Simulation summary

## Cu₄AgRh₃ [P2/m, No. 10]
DFT (PBEsol) results
volume: 12.9 Å³ per atom